Computed values

We ran r2SCAN+rVV10 on the (01-18) surface of AcAgS2 (R-3m) and found that its E_surf is 0.53 J m⁻².
We ran r2SCAN on the (103) surface of TaMn (P4/nmm) and found that its E_surf is 2.21 J m⁻².
When a (101̄1)-oriented surface of beryllium silicon nitride (R3̄m) is calculated with r2SCAN (remark: perhaps lowered by a distortion), the E_surf is 2.91 J m⁻².
When a (022̄1)-oriented surface of Rb₆Ba₂CaI₁₂ (R3̄) is calculated with r2SCAN, the E_surf is 0.14 J m⁻².
When a (011̄8)-oriented surface of Hf₄Ta₂C₃N₂ (R3̄m) is calculated with r2SCAN, the E_surf is 2.41 J m⁻².
When a (401̄)-oriented surface of germanium(IV) nitride (Cm) is calculated with r2SCAN (remark: may be polar), the E_surf is 0.77 J m⁻².
We ran r2SCAN on a (001)-oriented surface of Mn₂Ir (I4₁/amd) and found that its E_surf is 2.40 J m⁻².
When a (112)-oriented surface of Zr₃NbMo₄N₈ (Pm) is calculated with r2SCAN, the E_surf is 1.92 J m⁻².